{"formula": "monoclinic HfO2, space group P21/c, doped with magnesium (3.12% of cation sites) and containing 1.56% compensating oxygen vacancies", "case": "clamped to the polar phase's (111) plane at -1% biaxial strain, in its own lowest orientation, one quasi-random Hf31MgO63 cell", "xc": "LDA", "remark": "not checked against measurements; the monoclinic phase is strongly distorted", "smallest of the three pseudocubic lattice parameters [Å]": 4.992, "median of the three pseudocubic lattice parameters [Å]": 5.107, "largest pseudocubic lattice parameter [Å]": 5.301}
{"formula": "Ce-substituted Hf0.5Zr0.5O2 (monoclinic, P21/c) with a Ce cation fraction of 3.12%", "case": "stress-free, one quasi-random Zr16Hf15CeO64 cell", "xc": "r2SCAN+rVV10", "smallest of the three pseudocubic lattice parameters [Å]": 5.124, "median of the three pseudocubic lattice parameters [Å]": 5.221, "largest pseudocubic lattice parameter [Å]": 5.284}
{"formula": "cadmium-doped tetragonal ZrO2 (space group P42/nmc) with Cd on 9.38% of its cation sites and compensating vacancies on 4.69% of its O sites", "case": "stress-free, one quasi-random Zr29Cd3O61 cell", "xc": "r2SCAN", "remark": "not checked against measurements; the tetragonal cell is distorted, and is tetragonal only on average", "smallest of the three pseudocubic lattice parameters [Å]": 5.110, "median of the three pseudocubic lattice parameters [Å]": 5.142, "largest pseudocubic lattice parameter [Å]": 5.156}
{"formula": "V/N co-substituted tetragonal Hf0.5Zr0.5O2 of space group P42/nmc, with V on 6.25% of cation sites and N on 3.12% of anion sites", "case": "stress-free, one quasi-random Hf15Zr15V2O62N2 cell", "xc": "r2SCAN", "remark": "not checked against measurements; the tetragonal cell is distorted, and is tetragonal only on average; the atoms moved further after the cell was relaxed, which leaves some stress", "smallest of the three pseudocubic lattice parameters [Å]": 5.066, "median of the three pseudocubic lattice parameters [Å]": 5.074, "largest pseudocubic lattice parameter [Å]": 5.232}
{"formula": "ZrO2 in the antipolar Pbca structure with a cation-site Si doping level of 6.25%", "case": "clamped to the polar phase's (001) plane at 0% biaxial strain, in its own lowest orientation, one quasi-random Zr30Si2O64 cell", "xc": "r2SCAN", "remark": "not checked against measurements", "smallest of the three pseudocubic lattice parameters [Å]": 5.060, "median of the three pseudocubic lattice parameters [Å]": 5.072, "largest pseudocubic lattice parameter [Å]": 5.328}
{"formula": "antipolar orthorhombic (Pbca) HfO2 with Ti on 6.25% of the cation sites", "case": "clamped to the polar phase's (111) plane at -3% biaxial strain, in its own lowest orientation, one quasi-random Hf30Ti2O64 cell", "xc": "r2SCAN+rVV10", "remark": "not checked against measurements", "smallest of the three pseudocubic lattice parameters [Å]": 4.923, "median of the three pseudocubic lattice parameters [Å]": 4.982, "largest pseudocubic lattice parameter [Å]": 5.150}
{"formula": "erbium-doped tetragonal Hf0.5Zr0.5O2 (space group P42/nmc) with Er on 12.5% of its cation sites and compensating vacancies on 3.12% of its O sites", "case": "stress-free, one quasi-random Hf14Zr14Er4O62 cell", "xc": "LDA", "remark": "not checked against measurements", "smallest of the three pseudocubic lattice parameters [Å]": 5.054, "median of the three pseudocubic lattice parameters [Å]": 5.068, "largest pseudocubic lattice parameter [Å]": 5.070}
{"formula": "(Al, Ga)-codoped Hf0.5Zr0.5O2 in the antipolar Pbca structure (6.25% and 6.25% cation substitution, respectively, with compensating vacancies at 3.12% of O sites)", "case": "stress-free, one quasi-random Hf14Zr14Al2Ga2O62 cell", "xc": "PBEsol", "remark": "not checked against measurements", "smallest of the three pseudocubic lattice parameters [Å]": 5.007, "median of the three pseudocubic lattice parameters [Å]": 5.038, "largest pseudocubic lattice parameter [Å]": 5.168}
{"formula": "tetragonal P42/nmc Hf0.25Zr0.75O2", "case": "stress-free, one quasi-random Zr24Hf8O64 cell", "xc": "HSE06", "smallest of the three pseudocubic lattice parameters [Å]": 5.070, "median of the three pseudocubic lattice parameters [Å]": 5.070, "largest pseudocubic lattice parameter [Å]": 5.197}
{"formula": "tetragonal (P42/nmc) Hf0.5Zr0.5O2 with Ca on 3.12% of the cation sites and compensating vacancies on 1.56% of the O sites", "case": "clamped to the polar phase's (111) plane at -2% biaxial strain, in its own lowest orientation, one quasi-random Zr16Hf15CaO63 cell", "xc": "LDA", "remark": "not checked against measurements; the tetragonal cell is distorted, and is tetragonal only on average", "smallest of the three pseudocubic lattice parameters [Å]": 5.039, "median of the three pseudocubic lattice parameters [Å]": 5.053, "largest pseudocubic lattice parameter [Å]": 5.068}
{"formula": "neodymium-doped tetragonal Hf0.5Zr0.5O2 (space group P42/nmc) with Nd on 18.8% of its cation sites and compensating vacancies on 4.69% of its O sites", "case": "stress-free, one quasi-random Hf13Zr13Nd6O61 cell", "xc": "PBEsol", "remark": "not checked against measurements; the tetragonal cell is distorted, and is tetragonal only on average; nearer to cubic than to tetragonal", "smallest of the three pseudocubic lattice parameters [Å]": 5.158, "median of the three pseudocubic lattice parameters [Å]": 5.159, "largest pseudocubic lattice parameter [Å]": 5.165}
{"formula": "layer-doped t-HfO2 (P42/nmc, Zr cation fraction 25%, adjacent cation planes parallel to the polar phase's bc plane filled in succession)", "case": "stress-free, Hf24Zr8O64 cell", "xc": "LDA", "smallest of the three pseudocubic lattice parameters [Å]": 5.010, "median of the three pseudocubic lattice parameters [Å]": 5.010, "largest pseudocubic lattice parameter [Å]": 5.104}
{"formula": "ZrO2 in the antipolar Pbca structure with a cation-site Ge doping level of 6.25%", "case": "clamped to the polar phase's (001) plane at -2% biaxial strain, in its own lowest orientation, one quasi-random Zr30Ge2O64 cell", "xc": "PBEsol", "remark": "not checked against measurements", "smallest of the three pseudocubic lattice parameters [Å]": 4.932, "median of the three pseudocubic lattice parameters [Å]": 5.106, "largest pseudocubic lattice parameter [Å]": 5.173}
{"formula": "monoclinic ZrO2, space group P21/c, with La on 6.25% and W on 3.12% of cation sites", "case": "stress-free, one quasi-random Zr29La2WO64 cell", "xc": "LDA", "remark": "not checked against measurements", "smallest of the three pseudocubic lattice parameters [Å]": 5.118, "median of the three pseudocubic lattice parameters [Å]": 5.213, "largest pseudocubic lattice parameter [Å]": 5.252}
{"formula": "dual cation-doped m-Hf0.5Zr0.5O2 (P21/c) with Gd on 6.25% and Si on 3.12% of cation sites and charge-compensating vacancies on 1.56% of O sites", "case": "stress-free, one quasi-random Zr15Hf14Gd2SiO63 cell", "xc": "LDA", "remark": "not checked against measurements", "smallest of the three pseudocubic lattice parameters [Å]": 5.100, "median of the three pseudocubic lattice parameters [Å]": 5.177, "largest pseudocubic lattice parameter [Å]": 5.249}
{"formula": "Ti-substituted Hf0.5Zr0.5O2 (monoclinic, P21/c) with a Ti cation fraction of 18.8%", "case": "stress-free, one quasi-random Hf13Zr13Ti6O64 cell", "xc": "r2SCAN", "remark": "not checked against measurements", "smallest of the three pseudocubic lattice parameters [Å]": 5.080, "median of the three pseudocubic lattice parameters [Å]": 5.143, "largest pseudocubic lattice parameter [Å]": 5.291}